Calculated properties

According to r2SCAN+rVV10, a surface Si atom (bonded to 4 Ni and Si, and to Si of the adsorbate; 0.1 Å above the adsorbate-free surface's top heavy atom) beside intact adsorbed SiCl4 on bare NiSi(010), in the setting Pnma, whose b is the shortest axis (coverage 0.89 per nm²) (remark: the thin slab distorts; the surface is metastable, as it has a lower form; at best metastable, as a reacted form is lower) has a distance from Si to its nearest bonded Ni neighbour of 2.28 Å, a maximum Si–Ni bond length of 2.45 Å, a Si-Si bond distance of 2.49 Å and a Si–Si bond length to the adsorbate of 2.40 Å.